Compound	Symmetry	System	Theory	Result
tetragonal Ti4VPd3	P4/mmm, #123	-	PBEsol	mean density of states in a window of roughly ±0.4 eV centred on E_F 1.130 states/eV per atom
tetragonal Co2PtNi2Al5	P4mm, #99	neutral Al-on-Ni antisite (AlNi) (site 1 of 2), 40-atom cell	r²SCAN-L	mean density of states in a window of roughly ±0.4 eV centred on E_F 0.451 states/eV per atom
cubic BaMnAl3	Pm-3m, #221	Ba-site Ca (CaBa), 1 in 8	LDA	mean density of states in a window of roughly ±0.4 eV centred on E_F 0.428 states/eV per atom
orthorhombic Sc3Mn2IrGe3	Amm2, #38	-	PBEsol	mean density of states in a window of roughly ±0.4 eV centred on E_F 0.663 states/eV per atom; DOS spin polarization near E_F -33.53 %; maximum local spin moment 2.241 μB